First-principles data

1. dissociation of Ir(acac)(CO)* into Ir(CO)* and acac* on the Ir(100) surface, acac: acetylacetonate: rev-vdW-DF2 (remark: the saddle is mainly another motion than the bond's breaking) Ir-O separation at the saddle point for the dissociating bond 2.41 Å, imaginary frequency of the transition state (magnitude, rigid slab) 50 1/cm, Q_ads^TS (Bader, net) -0.40 e, ZPE correction to E_a,fwd -0.02 eV